[GGA-PBEsol] Au (Fm-3m), V on Au's site at the 1/2⟨110⟩ 60° dislocation, Burgers vector 1/2⟨110⟩, line along ⟨110⟩, glide plane (111), one defect per 8.7 Å of line: shortest interatomic distance to V in the bulk crystal = 2.84 angstrom, Lowdin charge of V, bulk = 0.22 e, m_Hirshfeld(V) in the bulk = 2.19 Bohr magnetons